Calculated properties

Ir (iridium) in Fm-3m, No. 225, Br_i, lowest-energy site, Br coordinated by 4 Ir, relative to gas-phase Br2 | DFT (r2SCAN) (remark: not checked against measurements; the small cell strains the interstitial, raising its energy) | heat of solution without zero-point correction: 11.02 eV | heat of solution with zero-point correction: 11.08 eV
gaseous CF2=CH, name: 2,2-difluorovinyl radical | ωB97M-V//ωB97X-D3(BJ) | C(2p) character of the attached electron's orbital at the anion's equilibrium geometry: 74 % | C(2s) character of the attached electron's orbital at the anion's equilibrium geometry: 17 % | F(2p) character of the attached electron's orbital at the anion's equilibrium geometry: 6 % | root-mean-square (RMS) radius of the orbital occupied by the extra electron in the geometry-optimized anion: 1.4 Å
isolated neutral P–Ru diatomic system, different orbitals for different spins, lowest state found | scalar-relativistic r2SCAN | N↑ − N↓ at 1.1 Å separation: 1 | N↑ − N↓ at 1.2 Å separation: 1 | N↑ − N↓ at 1.3 Å separation: 1 | N↑ − N↓ at 1.4 Å separation: 1 | N↑ − N↓ at 1.5 Å separation: 1 | N↑ − N↓ at 1.6 Å separation: 1
bare RuAl(110), surface Ru atom (bonded to 6 Al and 4 Ru, and to Cl of the adsorbate; 0.1 Å above the adsorbate-free surface's top heavy atom) beside reacted HCl (split into Cl (on Al and Ru) and H (on Ru)), coverage 1.00 per nm² | RPBE ΔSCF on r2SCAN+rVV10 geometries (remark: its lab check passed, but had no case like this; other products may be lower) | ΔEB(Ru 3d5/2) relative to the substrate line: -0.01 eV